Formula & Space group & System & Method & Remark & Result & experiment \\
\hline
HfMnCo & #74 & - & LDA & not the ground state & near-Fermi-level density of states (DOS, window half-width ≈ 0.2 eV) 1.339 states/eV per atom; spin polarisation of the electronic states near the Fermi level -7.88 %; largest on-site spin moment 0.371 Bohr magnetons & - \\
LiMg₄As₃ & #187 & - & PBEsol & doubtful & near-Fermi-level density of states (DOS, window half-width ≈ 0.2 eV) 0.051 states/eV per atom & - \\
ScFeS₃ & #221 & - & LDA & - & near-Fermi-level density of states (DOS, window half-width ≈ 0.2 eV) 0.994 states/eV per atom; spin polarisation of the electronic states near the Fermi level -68.28 %; largest on-site spin moment 1.928 Bohr magnetons & - \\
MoSiC₂ & #156 & +1.6% biaxial strain in the (0001) plane & LDA & - & near-Fermi-level density of states (DOS, window half-width ≈ 0.2 eV) 0.306 states/eV per atom; average band velocity magnitude at EF 3.386 10⁵ m/s & - \\
Ac₂ZnSn & #225 & +0.5% biaxial strain in the (001) plane & LDA & - & near-Fermi-level density of states (DOS, window half-width ≈ 0.2 eV) 0.864 states/eV per atom; average band velocity magnitude at EF 3.692 10⁵ m/s; E_strained − E_unstrained 0.213 meV atom⁻¹; mean in-plane stress σ∥ (positive = tensile) 0.247 GPa & - \\
VNbS4 & Cmmm & - & LDA & - & near-Fermi-level density of states (DOS, window half-width ≈ 0.2 eV) 0.734 states/eV per atom; spin polarisation of the electronic states near the Fermi level 9.22 %; largest on-site spin moment 0.181 Bohr magnetons & - \\
TaSiC₂ & #186 & +4.5% uniaxial strain along [1-100] & PBE & - & near-Fermi-level density of states (DOS, window half-width ≈ 0.2 eV) 0.359 states/eV per atom; E_strained − E_unstrained 24.05 meV atom⁻¹; stress along the uniaxial loading direction (positive for tension) 13.61 GPa & - \\
PtPd₅Ge₂Si & #6 & -1% uniaxial strain along [100] & PBE & - & near-Fermi-level density of states (DOS, window half-width ≈ 0.2 eV) 0.222 states/eV per atom; E_strained − E_unstrained 0.362 meV atom⁻¹; stress along the uniaxial loading direction (positive for tension) -0.822 GPa & - \\
L10 PtZn & - & - & MS2 & - & near-Fermi-level density of states (DOS, window half-width ≈ 0.2 eV) 0.220 states/eV per atom; average band velocity magnitude at EF 11.81 10⁵ m/s & - \\
InAlNSb & R3m & - & RPBE+D3 & - & near-Fermi-level density of states (DOS, window half-width ≈ 0.2 eV) 0.239 states/eV per atom; average band velocity magnitude at EF 4.542 10⁵ m/s & - \\
AgHg & #198 & - & PBE & - & near-Fermi-level density of states (DOS, window half-width ≈ 0.2 eV) 0.276 states/eV per atom & - \\
InGaSbAs & #156 & - & PBE+SOC & - & near-Fermi-level density of states (DOS, window half-width ≈ 0.2 eV) 0.100 states/eV per atom & - \\
Si4GeSn3 & Cm & -4.5% biaxial strain in the (001) plane, other dimensions held & LDA & - & near-Fermi-level density of states (DOS, window half-width ≈ 0.2 eV) 0.165 states/eV per atom; E_strained − E_unstrained 52.95 meV atom⁻¹; mean in-plane stress σ∥ (positive = tensile) -8.325 GPa & - \\
orthorhombic tungsten diphosphide & - & - & r²SCAN & - & near-Fermi-level density of states (DOS, window half-width ≈ 0.2 eV) 0.169 states/eV per atom; structural energy difference relative to the C2/m form -24.64 meV atom⁻¹ & - \\
HfTi₂N₃ & #139 & - & r²SCAN & - & near-Fermi-level density of states (DOS, window half-width ≈ 0.2 eV) 0.365 states/eV per atom & - \\
Sn5C4Ge & R3m & - & r²SCAN & - & near-Fermi-level density of states (DOS, window half-width ≈ 0.2 eV) 0.294 states/eV per atom & - \\
TiWN₂ & #166 & - & PBEsol & - & near-Fermi-level density of states (DOS, window half-width ≈ 0.2 eV) 0.510 states/eV per atom; average band velocity magnitude at EF 6.280 10⁵ m/s & - \\
ZrVSiGe & #25 & - & LDA & - & near-Fermi-level density of states (DOS, window half-width ≈ 0.2 eV) 0.558 states/eV per atom & - \\
TiTa₂NbN₄ & #160 & - & r²SCAN & - & near-Fermi-level density of states (DOS, window half-width ≈ 0.2 eV) 0.418 states/eV per atom & - \\
Mn₂Ni₂N & #65 & - & WC & - & near-Fermi-level density of states (DOS, window half-width ≈ 0.2 eV) 0.718 states/eV per atom; spin polarisation of the electronic states near the Fermi level -23.12 %; largest on-site spin moment 2.468 Bohr magnetons & - \\
Ti₃Mo₂N₅ & #166 & - & PBEsol & - & near-Fermi-level density of states (DOS, window half-width ≈ 0.2 eV) 0.495 states/eV per atom & - \\
TaWN₂ & #187 & - & LDA & - & near-Fermi-level density of states (DOS, window half-width ≈ 0.2 eV) 0.402 states/eV per atom; average band velocity magnitude at EF 5.762 10⁵ m/s & - \\
PdFe & #221 & on the lattice of CoFe & PBEsol & - & near-Fermi-level density of states (DOS, window half-width ≈ 0.2 eV) 1.375 states/eV per atom; average band velocity magnitude at EF 3.291 10⁵ m/s; spin polarisation of the electronic states near the Fermi level -56.95 %; largest on-site spin moment 2.521 Bohr magnetons & unstrained PdFe (P4/mmm): ordered moment 2.9 μB (for Fe, neutron diffraction) \\
PdNi & #166 & -2% biaxial strain in the (0001) plane & WC & - & near-Fermi-level density of states (DOS, window half-width ≈ 0.2 eV) 1.587 states/eV per atom; average band velocity magnitude at EF 2.944 10⁵ m/s; spin polarisation of the electronic states near the Fermi level -76.42 %; largest on-site spin moment 0.794 Bohr magnetons; E_strained − E_unstrained 12.42 meV atom⁻¹; mean in-plane stress σ∥ (positive = tensile) -8.820 GPa & - \\